{"compound": "Ba3PtAu2", "space_group": "Cmmm", "method": "r2SCAN", "reflectance trough wavelength [nm]": 700, "reflectivity at the dip [%]": 26}
{"compound": "nickel disulfide", "space_group": "P21/c", "method": "r²SCAN+rVV10", "reflectance trough wavelength [nm]": 470, "reflectivity at the dip [%]": 33}
{"compound": "Ba2LaTe3", "space_group": "P-3m1", "method": "r²SCAN+rVV10", "reflectance trough wavelength [nm]": 680, "reflectivity at the dip [%]": 7}
{"compound": "Sr5Zn5Ga2", "space_group": "C2/m", "method": "r2SCAN", "reflectance trough wavelength [nm]": 460, "reflectivity at the dip [%]": 47}
{"compound": "Cu2NiSi", "space_group": "P4/mmm", "method": "r2SCAN", "reflectance trough wavelength [nm]": 720, "reflectivity at the dip [%]": 54}
{"compound": "RuIrGaAl", "space_group": "Pmmm", "method": "r2SCAN", "reflectance trough wavelength [nm]": 650, "reflectivity at the dip [%]": 30}
{"compound": "Ti4ZnAlC2", "space_group": "P-6m2", "method": "r2SCAN", "reflectance trough wavelength [nm]": 530, "reflectivity at the dip [%]": 40}
{"compound": "SrScZn2", "space_group": "P4/mmm", "method": "r2SCAN", "reflectance trough wavelength [nm]": 510, "reflectivity at the dip [%]": 50}
{"compound": "Ca3Ir4Ga4", "space_group": "I-43m", "method": "r2SCAN", "reflectance trough wavelength [nm]": 410, "reflectivity at the dip [%]": 25}
{"compound": "SrNbO3", "space_group": "R-3c", "method": "r2SCAN", "reflectance trough wavelength [nm]": 500, "reflectivity at the dip [%]": 0.0}
{"compound": "K2Hg7", "space_group": "P-3m1", "method": "r2SCAN", "reflectance trough wavelength [nm]": 670, "reflectivity at the dip [%]": 38}
{"compound": "HfPdPtIn", "space_group": "F-43m", "method": "r2SCAN", "reflectance trough wavelength [nm]": 540, "reflectivity at the dip [%]": 31}
{"compound": "HfZr", "space_group": "Pmma", "method": "r2SCAN", "reflectance trough wavelength [nm]": 690, "reflectivity at the dip [%]": 57}
{"compound": "VMn", "space_group": "Pm-3m", "method": "r2SCAN", "reflectance trough wavelength [nm]": 520, "reflectivity at the dip [%]": 46}
{"compound": "Ta2Ni2Ru", "space_group": "P4/mbm", "method": "r2SCAN", "reflectance trough wavelength [nm]": 720, "reflectivity at the dip [%]": 48}
{"compound": "Sr3Rh4Sb4", "space_group": "Immm", "method": "r2SCAN", "reflectance trough wavelength [nm]": 490, "reflectivity at the dip [%]": 41}
{"compound": "ScMgNi2", "space_group": "P4/mmm", "method": "r2SCAN", "reflectance trough wavelength [nm]": 520, "reflectivity at the dip [%]": 39}
{"compound": "MnRhZnGa", "space_group": "F-43m", "method": "r2SCAN", "reflectance trough wavelength [nm]": 420, "reflectivity at the dip [%]": 34}
{"compound": "LaPdZnGe2", "space_group": "I-4m2", "method": "r2SCAN", "reflectance trough wavelength [nm]": 600, "reflectivity at the dip [%]": 48}
{"compound": "CaPd7Te2", "space_group": "I4/mmm", "method": "r2SCAN", "reflectance trough wavelength [nm]": 610, "reflectivity at the dip [%]": 50}
{"compound": "Y2ScZn3", "space_group": "P4/mmm", "method": "r2SCAN", "reflectance trough wavelength [nm]": 410, "reflectivity at the dip [%]": 45}
{"compound": "Y3Au4Si4", "space_group": "Immm", "method": "r2SCAN", "reflectance trough wavelength [nm]": 400, "reflectivity at the dip [%]": 49}
{"compound": "CdMo6S8", "space_group": "R-3", "method": "r2SCAN", "reflectance trough wavelength [nm]": 520, "reflectivity at the dip [%]": 38}
{"compound": "Ba3Ag4Ge4", "space_group": "Immm", "method": "r2SCAN", "reflectance trough wavelength [nm]": 510, "reflectivity at the dip [%]": 35}
{"compound": "Sr2Rh3Sb", "space_group": "P63/mmc", "method": "r2SCAN", "reflectance trough wavelength [nm]": 410, "reflectivity at the dip [%]": 44}
{"compound": "Ni5AgZn6", "space_group": "Cmmm", "method": "r2SCAN", "reflectance trough wavelength [nm]": 410, "reflectivity at the dip [%]": 35}
{"compound": "SrCoGe2", "space_group": "R-3m", "method": "r2SCAN", "reflectance trough wavelength [nm]": 410, "reflectivity at the dip [%]": 30}
{"compound": "SmPt2Ge2", "space_group": "P4/nmm", "method": "r2SCAN", "reflectance trough wavelength [nm]": 500, "reflectivity at the dip [%]": 35}
{"compound": "ScHfCoCu", "space_group": "F-43m", "method": "r2SCAN", "reflectance trough wavelength [nm]": 410, "reflectivity at the dip [%]": 36}
{"compound": "Ba5Rh2Ag", "space_group": "I4/mcm", "method": "r2SCAN", "reflectance trough wavelength [nm]": 530, "reflectivity at the dip [%]": 49}
{"compound": "HfNi4Rh", "space_group": "F-43m", "method": "r2SCAN", "reflectance trough wavelength [nm]": 580, "reflectivity at the dip [%]": 58}
{"compound": "SrYZn2", "space_group": "P4/mmm", "method": "r2SCAN", "reflectance trough wavelength [nm]": 560, "reflectivity at the dip [%]": 47}